DFT results

r²SCAN run on tetragonal Fe₅Cu₂S₈ [P4̄m2] finished: density = 3.60 g/cm^3, E_coh per atom = 4.12 eV atom⁻¹
r²SCAN run on tetragonal InIr₂La₂ [P4/mbm] finished: density = 10.84 g/cm^3, E_coh per atom = 5.61 eV atom⁻¹, Fermi-level density of states = 0.454 per eV per atom
r²SCAN run on tetragonal Zn₄RbAs₃ [P4/mmm] finished: density = 5.29 g/cm^3, formation energy ΔEcp relative to the most competing phases = -23 meV/atom, E_coh per atom = 2.30 eV atom⁻¹
r²SCAN+U run on orthorhombic Mn₂Ba₅O₉ [Imm2] finished: density = 6.08 g/cm^3, formation energy ΔEcp relative to the most competing phases = 65 meV/atom
GGA-PBE run on rhombohedral MnZnF₆ [R3̄] finished: density = 3.81 g/cm^3, formation energy ΔEcp relative to the most competing phases = -63 meV/atom, E_coh per atom = 3.83 eV atom⁻¹
r²SCAN+rVV10 run on Li3LaI6 [C2] finished: density = 4.45 g/cm^3, formation energy ΔEcp relative to the most competing phases = 34 meV/atom, E_coh per atom = 3.28 eV atom⁻¹
r²SCAN+rVV10 run on rhombohedral Tl₂Au₃NaAs₂ [R3m], without spin polarization finished: density = 10.15 g/cm^3, E_coh per atom = 3.09 eV atom⁻¹
r²SCAN run on tetragonal Zr₄CoN₄ [P4/nmm] finished: density = 7.32 g/cm^3, E_coh per atom = 6.88 eV atom⁻¹, Fermi-level density of states = 0.27 per eV per atom